DFT results

* amorphous Si3N4 film surface with NH2 and NH site densities of 4.3 and 4.3 nm⁻², respectively, reaction [C2H3O2]* + Hf(NEtMe)4 → NEtMe* + [C2H3O2]Hf(NEtMe)3 (Hf(NEtMe)4 = tetrakis(ethylmethylamido)hafnium) at a full inhibitor layer of acetic acid (bound by AcOH + NH2* → C2H3O2* + NH3; 4.3 per nm²), 1.16 nm² surface unit cell, gas-phase pressure of 10 Pa: transition-state theory on rev-vdW-DF2//r2SCAN+rVV10 (remark: not checked against measurements; crowded by its periodic images; from a constrained structure, not a true saddle; its edge-sharing tetrahedra may be unusually reactive; one patch of a glass that a learned potential made; the slab has a lower form; with estimated vibrations) log10 of the rate constant of the reaction from the adsorbed state in s⁻¹ (250 °C) -17.7
* OH-terminated amorphous Al2O3 (7.2 OH nm⁻²), reaction O-H* + Mo(MeCp)(CO)2(NO) → O-Mo(CO)2(NO)* + MeCpH (Mo(MeCp)(CO)2(NO) = dicarbonyl(methylcyclopentadienyl)(nitrosyl)molybdenum) at a full inhibitor layer of acetylacetone (enol) (bound by Hacac + OH* → C5H7O2* + H2O; 3.6 per nm²), 1.11 nm² surface unit cell, gas-phase pressure of 10 Pa: transition-state theory on rev-vdW-DF2//r2SCAN+rVV10 (remark: not checked against measurements; a surface atom is drawn up, over an unknown barrier; an unconfirmed saddle; one patch of a glass that a learned potential made; the slab has a lower form; with estimated vibrations) log10 of the rate constant of the reaction from the adsorbed state in s⁻¹ (250 °C) -14.6
* amorphous HfO2 with 6.7 OH per nm², reaction Hf(MeCp)2Me(OMe) → Hf(MeCp)2(OMe)* + Me* (Hf(MeCp)2Me(OMe) = methoxo(methyl)bis(methylcyclopentadienyl)hafnium), 1.19 nm² cell, gas at 10 Pa: transition-state theory on HSE06-D3(BJ)//r2SCAN+rVV10 (remark: r2SCAN+rVV10 missed its lab check on sticking probabilities; a lower path may exist; one patch of a glass that a learned potential made; other bonds change too; with estimated vibrations) log10 of the rate constant of the reaction from the adsorbed state in s⁻¹ (250 °C) -5.8
* methylated amorphous SiO2 (a model of SiOCH), with 2.8 Si-CH3 and 1.4 OH per nm², carrying the product of O-H* + Ru(tmm)(CO)3 → O-Ru(CO)3(tmm·H)*, reaction Ru(CO)3(tmm·H)* + H2 → Ru(CO)2(tmm·H)(H2)* + CO, 1.45 nm² cell, gas at 10 Pa: transition-state theory on HSE06-D3(BJ)//r2SCAN+rVV10 (remark: not checked against measurements; a lower path may exist; one patch of a glass that a learned potential made; the precursor's own reaction is doubtful; the slab may have a lower form; with estimated vibrations) log10 of the rate constant of the reaction from the adsorbed state in s⁻¹ (250 °C) -4.5
* clean Mo(110), reaction MoCl5 → MoCl4* + Cl* at a full inhibitor layer of butanal (bound by butanal → C4H7O* + ½ H2; 5.9 per nm²), 1.54 nm² surface unit cell, gas-phase pressure of 10 Pa: transition-state theory on optB88-vdW//r2SCAN+rVV10 (remark: not checked against measurements; each molecule is taken to wait as the bound ion; from a constrained structure, not a true saddle; the adsorbed precursor is ionized, so this holds only at about one per cell; the inhibitors move aside, over an unknown barrier; the rate leaves out the wait in a deeper state, so may be far too fast; the top may be a constrained point on the way into the layer; with estimated vibrations) log10 of the rate constant of the reaction from the adsorbed state in s⁻¹ (400 °C) 4.3
* hydroxylated monoclinic ZrO2(-111), with 4.5 bridging OH per nm², reaction O-H* + Ru(EtCp)2 → O-Ru(EtCp)* + EtCpH (Ru(EtCp)2 = bis(ethylcyclopentadienyl)ruthenium) at a full inhibitor layer of butanal (bound by butanal + H* → C4H9O*; 3.0 per nm²), 1.33 nm² cell, gas at 10 Pa: transition-state theory on optB88-vdW//r2SCAN+rVV10 (remark: not checked against measurements; from a constrained structure, not a true saddle; with estimated vibrations) log10 of the rate constant of the reaction from the adsorbed state in s⁻¹ (250 °C) -22.2
* clean Ru(0001), reaction SiMe2(nBu)(NMe2) → SiMe2(nBu)* + NMe2* (SiMe2(nBu)(NMe2) = butyl(dimethylamino)dimethylsilane), 1.01 nm² surface unit cell, gas-phase pressure of 10 Pa: transition-state theory on optB88-vdW//r2SCAN+rVV10 (remark: r2SCAN+rVV10 missed its lab check on sticking probabilities; a lower path may exist; crowded by its periodic images; with estimated vibrations) log10 of the rate constant of the reaction from the adsorbed state in s⁻¹ (250 °C) 1.4
* clean W(110), reaction [C2H3O2]* + MoF6 → F* + [C2H3O2]MoF5* at a full inhibitor layer of acetic acid (bound by AcOH → C2H3O2* + ½ H2; 7.4 per nm²), less one molecule per cell,, 1.48 nm² surface unit cell, gas-phase pressure of 10 Pa: transition-state theory on rev-vdW-DF2//r2SCAN+rVV10 (remark: not checked against measurements; each molecule is taken to wait as the bound ion; from a constrained structure, not a true saddle; its electronic state is in doubt; the adsorbed precursor is ionized, so this holds only at about one per cell; with estimated vibrations) log10 of the rate constant of the reaction from the adsorbed state in s⁻¹ (400 °C) -11.9